r²SCAN predicts that TiNi2Ir (space group P4/mmm) has a unscreened plasma energy of free electrons of 3.84 eV, a least unscreened plasma energy over polarisations of 3.58 eV, a lowest plasmon of 23.07 eV, a sunlight absorbed by an opaque piece of 37 %, a daylight through a 10 nm film of 7 % and a width of hyperbolic range of 0.00 eV.

r²SCAN shifted to the HSE06 gap gives CsYZnO3 (space group Cmcm, no. 63) a refractive index at long wavelengths of 1.82, an electronic permittivity of 3.31, a refractive index at 589 nm of 1.85, a birefringence at long wavelengths of 0.074, a birefringence at 589 nm of 0.078 and a Abbe number of 38.

r²SCAN gives Tl2Ag2ZrSe4 (space group C2/m) a r2SCAN gap without the coupling of 0.60 eV.

r²SCAN predicts that Ti2CoIr2CuAl2 (space group P-4m2) (remark: metallic, and in good metals electrons carry most of the heat) has a bulk over shear modulus of 2.31, a longitudinal sound speed of 5.64 km/s, a transverse sound speed of 2.95 km/s, a mean sound speed of 3.30 km/s, a Debye temperature of 411 K and a minimum lattice thermal conductivity of 1.1 W/(m K).

r²SCAN+rVV10 gives C20H15OPS2 (space group P-1, no. 2) a mean Bader charge (C) of -0.17 e, a mean Bader charge (H) of 0.08 e, a mean Bader charge (P) of 3.25 e, a mean Bader charge (O) of -1.52 e and a mean Bader charge (S) of 0.26 e.

r²SCAN predicts that Ca2Pt3Sn5 (space group Cmc2_1, no. 36) has a mean Bader basin volume (Ca) of 13.6 Å³, a mean Bader basin volume (Pt) of 26.6 Å³ and a mean Bader basin volume (Sn) of 22.6 Å³.

r²SCAN gives TiWB (space group Fmmm, no. 69) an absorption of a small sphere in water (400 to 700 nm) of 11 μm²/μm³ and an absorption of a small sphere in water (700 to 1350 nm) of 4.6 μm²/μm³.

r²SCAN+U gives LuNpO4 (space group P4/mmm, no. 123) a site moments (Np) of 1.91 μB and a site moments (O) of -0.04 μB.

r²SCAN+rVV10 shifted to the HSE06 gap predicts that C7H6ClNO5 (space group P2_1, no. 4) has a refractive index at 589 nm (at 45° from c) of 1.48, a refractive index at 589 nm (along b) of 1.90 and a refractive index at 589 nm (at 39° from a) of 1.98.

r²SCAN+rVV10 predicts that CsThS3 (space group C2/m, no. 12) has a mean Bader basin volume (Cs) of 37.3 Å³, a mean Bader basin volume (Th) of 20.8 Å³ and a mean Bader basin volume (S) of 31.7 Å³.

HSE06 gives CaMn2O2(PO4)2 (space group Fddd, no. 70) a sizes of the largest moments within atomic spheres (Mn) of 2.33 μB.

r²SCAN predicts that Pd4Pt4Sn (space group I4/mmm, no. 139) has a resistivity times mean free path along worst axis of 8.73 ×10⁻¹⁶ Ω m².

r²SCAN gives shandite (Ni3Pb2S2) an electrons per atom (filled shells, Ni 3d) of 8.9, a band centre from the Fermi level (filled shells, Ni 3d) of -1.78 eV, an electrons per atom (filled shells, Pb 6s) of 1.8, a band centre from the Fermi level (filled shells, Pb 6s) of -8.58 eV, an electrons per atom (filled shells, Pb 6p) of 2.2 and a band centre from the Fermi level (filled shells, Pb 6p) of -3.47 eV.

r²SCAN gives Ce5N4F (space group C2/m, no. 12) a resistivity times mean free path along worst axis of 33.9 ×10⁻¹⁶ Ω m².

r²SCAN+U gives LiMg14MnO16 (space group Pmmm) a quadrupole coupling size (Mn) of 28.1 MHz and a highest NQR line (Mn) of 8.26 MHz.

r²SCAN predicts that Ba6Au3Sn (space group P2_1/m, no. 11) has a volume of 42.9 Å³ per atom.

r²SCAN predicts that Sr(NO3)2 (space group Pa-3, no. 205) has a quadrupole coupling size (N) of 0.222 MHz, a highest NQR line (N) of 0.167 MHz, a field gradient Vzz (O) of 21.2 ×10²¹ V/m², a field gradient's asymmetry (O) of 0.71, a quadrupole coupling size (O) of 13.1 MHz and a highest NQR line (O) of 3.64 MHz.

r²SCAN predicts that LaPtAl5 (space group P4/mmm, no. 123) has a mean Bader charge (La) of 0.92 e, a mean Bader charge (Pt) of -4.48 e and a mean Bader charge (Al) of 0.71 e.

r²SCAN gives Sr4PdAg2 (space group C2/m) a colour CIELAB (L*) of 81, a colour CIELAB (a*) of 0.00, a colour CIELAB (b*) of 6 and a colour CIELAB (C*) of 6.

r²SCAN predicts that Pt7GaGe2Bi2 (space group I4/mmm) has a unscreened plasma energy of free electrons of 4.65 eV, a least unscreened plasma energy over polarisations of 2.97 eV, a lowest plasmon of 13.90 eV, a sunlight absorbed by an opaque piece of 35 %, a daylight through a 10 nm film of 16 % and a width of hyperbolic range of 0.00 eV.

r²SCAN gives MgCoSn4 (space group I4/mcm, no. 140) a net moment of 0.17 μB per atom.

r²SCAN+rVV10 gives La5Sn2Se2 (space group Cmce, no. 64) a computed band gap of 0.00 eV.

r²SCAN+rVV10 gives Tl2ZnSnTe4 (space group I-42m) a hole mass (in the ab plane) of 0.31 m_e and a hole mass (along c) of 2.4 m_e.

r²SCAN+rVV10 predicts that Sr4GeAs4 (space group P-43n) has a mean electron mass of 1.10 electron masses.